Computed values

compound	system	functional	remark	log10 of the uptake selectivity for Mo(110) over SiO₂ (ratio of rates) at 250 °C	log10 of the uptake selectivity for Mo(110) over SiO₂ (ratio of rates) at 400 °C
clean Mo(110) surface versus an a-SiO₂ surface with 4.1 OH groups per nm²	initial uptake of MoCl5 after the inhibitor tris(dimethylamino)(methyl)silane (100 Pa; a layer with a one-molecule gap in each cell wherever it stays), precursor at 10 Pa	transition-state theory on rev-vdW-DF2//r²SCAN+rVV10 (no better than guessing on published processes)	this method missed its lab check on sticking probabilities; first steps on ideal surfaces, not a film's selectivity; one patch of a glass that a learned potential made; the slab has a lower form; this approach missed its lab check on selectivity; uptake on Mo(110) may be too high; uptake on SiO2 is rough	1.7	2.5